Calculated properties

Compound  Symmetry  Case  Functional  Result
rocksalt barium telluride  Fm-3m, no. 225  uniaxial strain ε = +0.75% along [001]  PBE+D3(BJ)  energy relative to the unstrained structure 0.547 meV/atom; stress along the uniaxial loading direction (positive for tension) 0.553 GPa
AlBN2  R3m, no. 160  +1.5% equibiaxial strain in (0001)  PET-OMat-S (machine-learned potential)  energy relative to the unstrained structure 6.287 meV/atom; average in-plane stress (tensile positive) 8.008 GPa
zincblende indium phosphide  F-43m, no. 216  +3% strain along the [001] axis, no transverse cell relaxation  CHGNet 0.3.0 (machine-learned potential)  energy relative to the unstrained structure 4.247 meV/atom; stress along the uniaxial loading direction (positive for tension) 1.692 GPa
magnesium antimonide  P-3m1, no. 164  uniaxial strain ε = -1.5% along [11-20]  GGA-PBEsol  energy relative to the unstrained structure 0.983 meV/atom; stress along the uniaxial loading direction (positive for tension) -0.818 GPa
cubic boron nitride  -  +3% (001) biaxial strain, out-of-plane dimension fixed  r²SCAN  energy relative to the unstrained structure 30.44 meV/atom; average in-plane stress (tensile positive) 26.57 GPa
LiGa  Fd-3m, no. 227  -3% equibiaxial strain in (001)  r²SCAN  energy relative to the unstrained structure 8.658 meV/atom; average in-plane stress (tensile positive) -3.324 GPa
zincblende gallium arsenide  -  uniaxial strain ε = -1.2% along [110]  Tersoff (force field)  energy relative to the unstrained structure 1.038 meV/atom; stress along the uniaxial loading direction (positive for tension) -1.232 GPa
AlBNP  P3m1, no. 156  +0.8% equibiaxial strain in (0001)  PW91  energy relative to the unstrained structure 1.941 meV/atom; average in-plane stress (tensile positive) 3.218 GPa
T2-MgAl2C2  P-3m1  +2% uniaxial strain along [11-20], other dimensions held  GGA-PBEsol  energy relative to the unstrained structure 4.469 meV/atom; stress along the uniaxial loading direction (positive for tension) 6.376 GPa
alpha-germanium telluride  R3m, no. 160  -1.2% equibiaxial strain in (0001)  PET-OMAD-S (machine-learned potential)  energy relative to the unstrained structure 1.699 meV/atom; average in-plane stress (tensile positive) -0.890 GPa
cristobalite-type boron phosphate  -  +0.5% equibiaxial strain in (110)  MACE-MPA-0 (machine-learned potential)  energy relative to the unstrained structure 0.280 meV/atom; average in-plane stress (tensile positive) 0.815 GPa
α-quartz silica  P3121, no. 152  +3.6% strain along the [0001] axis, no transverse cell relaxation  non-SCC DFTB (tight binding)  energy relative to the unstrained structure 3.260 meV/atom; stress along the uniaxial loading direction (positive for tension) 2.372 GPa